Simulation summary

## X1-La2SiO5
DFT-HSE06 results
computed min. direct gap: 6.30 eV

## LiHf2N3 [Immm, No. 71]
DFT-HSE06 results
computed min. direct gap: 1.83 eV
computed band gap including spin-orbit coupling: 1.55 eV

## CuZn2AlS4 [I-42m, No. 121]
DFT-HSE06 results
computed min. direct gap: 3.02 eV
density: 3.76 g cm⁻³
signed distance to the hull of all other phases (positive above): 1 meV atom⁻¹

## Cu(NO3)2 [Pmc21, No. 26]
r²SCAN+U+rVV10 results
computed min. direct gap: 2.18 eV